{"formula": "Ge (germanium)", "sg": "P6₃/mmc", "case": "Ge-site In substitution at the I3 (T2) fault lying in the (0001) plane, charge state -1", "xc": "PBEsol on rescaled r2SCAN geometries (VASP)", "remark": "not checked against measurements", "segregation energy at the site closest to the fault plane (negative = bound) [eV]": -0.001}
{"formula": "GaAs (gallium arsenide)", "sg": "F-43m", "case": "As-site O at the (111) ESF, charge state +1", "xc": "PBEsol on rescaled r2SCAN geometries (VASP)", "remark": "not checked against measurements; uncertain by about 0.005 eV from the potential step across the fault", "dopant segregation energy at the site closest to the fault plane, taken from the side of the polar fault with the lower dopant energy, negative values meaning segregation is favored [eV]": 0.021, "dopant segregation energy at the most favorable site near the fault, taken from the side of the polar fault with the lower dopant energy, negative values meaning segregation is favored [eV]": -0.055}
{"formula": "Pt(111) with one Pt atom 2.3 Å below the surface replaced by W", "xc": "RPBE on rescaled rev-vdW-DF2 geometries", "remark": "the same calculation in rev-vdW-DF2 missed its lab check on pure metals; reference state: run without spin, though it may be magnetic", "segregation energy relative to the equivalent site 4.6 Å below the surface (negative if this site is favored) [eV]": -0.16}
{"formula": "Ru (ruthenium)", "sg": "P6₃/mmc", "case": "boron interstitial at the I_1 intrinsic stacking fault on the (0001) plane", "xc": "RPBE on r2SCAN geometries", "remark": "not checked against measurements", "E_seg at the most favorable fault site, negative for attraction to the fault [eV]": -0.773}
{"formula": "Co/Si-terminated CoSi(100) with one Co atom 0.9 Å below the surface replaced by Ti", "xc": "r2SCAN+rVV10 on rescaled rev-vdW-DF2 geometries", "remark": "the same calculation in rev-vdW-DF2 missed its lab check on pure metals; the slab may have a lower magnetic state", "segregation energy relative to the equivalent site 4.3 Å below the surface (negative if this site is favored) [eV]": -1.63}
{"formula": "Al (aluminum)", "sg": "Fm-3m", "case": "Sn replacing Al at the peak of the γ-surface path for a 1/6[11-2] displacement on (111)", "xc": "PBEsol on r2SCAN geometries", "remark": "not checked against measurements", "segregation energy at the site closest to the fault plane (negative = bound) [eV]": -0.140}
{"formula": "Si (silicon)", "sg": "Fd-3m", "case": "Al_Si at the (111) intrinsic stacking fault, charge state -1", "xc": "HSE06 on r2SCAN geometries (VASP)", "remark": "not checked against measurements", "segregation energy at the site closest to the fault plane (negative = bound) [eV]": -0.053}
{"formula": "N-terminated (10-11) surface of epsilon-phase TaN containing one Ge-on-Ta point defect at a depth of 0.6 Å", "case": "Ge shifts off the site during geometry optimization", "xc": "RPBE on rescaled rev-vdW-DF2 geometries", "remark": "the same calculation in rev-vdW-DF2 missed its lab check on pure metals; reference state: metastable, as a structure with a displaced host atom lies lower", "segregation energy relative to the equivalent site 3.7 Å below the surface (negative if this site is favored) [eV]": -3.82}
{"formula": "InAs (indium arsenide)", "sg": "F-43m", "case": "titanium on an indium site at a coherent twin boundary (CTB) on (111), rotation-type twin, total supercell charge +1", "xc": "HSE06 on r2SCAN geometries", "remark": "not checked against measurements", "dopant segregation energy at the site closest to the fault plane, taken from the side of the polar fault with the lower dopant energy, negative values meaning segregation is favored [eV]": -0.039}
{"formula": "InN (indium nitride)", "sg": "P6₃mc", "case": "phosphorus on the nitrogen site at the (10-10) inversion domain boundary (IDB*), charge state 0", "xc": "HSE06 on r2SCAN geometries", "remark": "not checked against measurements", "segregation energy at the site closest to the fault plane (negative = bound) [eV]": 0.141, "E_seg at the most stable site near the fault, negative for binding [eV]": -0.010}
{"formula": "AlAs", "sg": "F-43m", "case": "interstitial H at the antiphase boundary on (110), after sliding sideways from the ideal structure, charge +1", "xc": "HSE06 on r2SCAN geometries", "remark": "not checked against measurements", "E_seg at the most favorable fault site, negative for attraction to the fault [eV]": -1.490}
{"formula": "As in place of one N atom 2.1 Å below the TiN(100) surface", "xc": "r2SCAN+rVV10 on rescaled rev-vdW-DF2 geometries", "remark": "the same calculation in rev-vdW-DF2 missed its lab check on pure metals; reference state: run without spin, though it may be magnetic", "segregation energy relative to the equivalent site 4.3 Å below the surface (negative if this site is favored) [eV]": -0.14}
{"formula": "Cu (copper)", "sg": "Fm-3m", "case": "Bi replacing Cu at the peak of the γ-surface path for a 1/2[1-10] displacement on (110)", "xc": "DFT-r2SCAN", "remark": "not checked against measurements", "segregation energy at the site closest to the fault plane (negative = bound) [eV]": -0.436}
{"formula": "InP (indium phosphide)", "sg": "F-43m", "case": "interstitial Cu atom at a coherent twin interface on the (111) plane, rotation-type twin, total supercell charge +1", "xc": "r2SCAN (VASP)", "remark": "not checked against measurements; uncertain by about 0.005 eV from the potential step across the fault", "minimum segregation energy over sites in the planar fault, for the side of the polar fault on which the defect has the lower energy, negative if bound to the fault [eV]": -0.009}
{"formula": "Mo (molybdenum)", "sg": "Im-3m", "case": "Cu replacing Mo at the peak of the γ-surface path for a 1/2[1-11] displacement on (110)", "xc": "DFT-r2SCAN", "remark": "not checked against measurements", "segregation energy at the site closest to the fault plane (negative = bound) [eV]": -0.738, "change in fault energy per 1% of sites, estimated for a dilute random solid solution [mJ/m²]": -36.1}
{"formula": "Rh (rhodium)", "sg": "Fm-3m", "case": "Mg replacing Rh at the peak of the γ-surface path for a 1/6[11-2] displacement on (111)", "xc": "RPBE on r2SCAN geometries", "remark": "not checked against measurements", "segregation energy at the site closest to the fault plane (negative = bound) [eV]": -0.118}
{"formula": "W (tungsten)", "sg": "Im-3m", "case": "zinc on a tungsten site at a coherent twin boundary (CTB) on (112)", "xc": "DFT-r2SCAN", "remark": "not checked against measurements", "segregation energy at the site closest to the fault plane (negative = bound) [eV]": 0.078, "E_seg at the most stable site near the fault, negative for binding [eV]": -0.380}
{"formula": "Ag (silver)", "sg": "Fm-3m", "case": "Pd_Ag at the (111) intrinsic stacking fault", "xc": "r2SCAN (VASP)", "remark": "not checked against measurements", "segregation energy at the site closest to the fault plane (negative = bound) [eV]": 0.020, "E_seg at the most stable site near the fault, negative for binding [eV]": -0.001}
{"formula": "Ir", "sg": "Fm-3m", "case": "Mn on Ir's site at the intrinsic stacking fault on (111)", "xc": "RPBE on r2SCAN geometries", "remark": "not checked against measurements", "segregation energy at the site closest to the fault plane (negative = bound) [eV]": -0.193}
{"formula": "GaN (gallium nitride)", "sg": "P6₃mc", "case": "tellurium on the nitrogen site at the (10-10) inversion domain boundary (IDB*), charge state +1", "xc": "PBEsol on r2SCAN geometries", "remark": "not checked against measurements", "segregation energy at the site closest to the fault plane (negative = bound) [eV]": 0.088, "E_seg at the most stable site near the fault, negative for binding [eV]": -0.096}
{"formula": "substitutional Br at the W site 3.1 Å below the Si-terminated (112) surface of tetragonal WSi2", "case": "Br displaced from the lattice site after relaxation", "xc": "BEEF-vdW on rescaled rev-vdW-DF2 geometries", "remark": "the same calculation in rev-vdW-DF2 missed its lab check on pure metals; metastable, as a structure with a displaced host atom lies over 1 eV lower; reference state: metastable, as a structure with a displaced host atom lies lower", "segregation energy relative to the equivalent site 5.1 Å below the surface (negative if this site is favored) [eV]": -1.22}
{"formula": "BN (boron nitride)", "sg": "F-43m", "case": "interstitial Li atom at a coherent twin interface on the (111) plane, rotation-type twin, total supercell charge +1", "xc": "DFT-r2SCAN", "remark": "not checked against measurements", "minimum segregation energy over sites in the planar fault, for the side of the polar fault on which the defect has the lower energy, negative if bound to the fault [eV]": -0.635}
{"formula": "RhAl (rhodium aluminide)", "sg": "Pm-3m", "case": "Zr substituting for Al at the (110) antiphase boundary, 1/2[1-11] shift, after a sideways translation away from the ideal geometry", "xc": "RPBE on r2SCAN geometries", "remark": "not checked against measurements", "segregation energy at the site closest to the fault plane (negative = bound) [eV]": -0.558}
{"formula": "one As-for-Si substitution 2.7 Å deep in IrSi(011) with Si termination", "case": "axis convention b < a < c", "xc": "BEEF-vdW on rescaled rev-vdW-DF2 geometries", "remark": "the same calculation in rev-vdW-DF2 missed its lab check on pure metals; reference state: a whole plane shifted sideways, so it may depend on the slab's size", "segregation energy relative to the equivalent site 4.5 Å below the surface (negative if this site is favored) [eV]": 0.22}